Simulation summary

- VSnTiS6 (space group Cm, no. 8): HSE06+D3(BJ) largest local spin magnetic moment μ_spin 1.113 μB
- CoMn (space group P3m1, no. 156), -2.4% (10-10) biaxial strain: DFT (PBEsol) density of states within about 0.2 eV of the Fermi energy 1.434 states/eV per atom, average band velocity magnitude at EF 2.364 10⁵ m/s, spin polarization P close to the Fermi level -0.41 %, largest local spin magnetic moment μ_spin 1.020 μB, strain-induced change in total energy 20.41 meV atom⁻¹, mean in-plane stress (negative in compression) -13.72 GPa
- CdSc2Ni (space group P4/mmm): r2SCAN meta-GGA cell volume per atom 18.8 A^3/atom
- RuNi2Cu5 (space group C2/m, no. 12): MACE-MPA-0 (machine-learned potential) (remark: without LO-TO splitting) highest optical phonon frequency at Γ 244 1/cm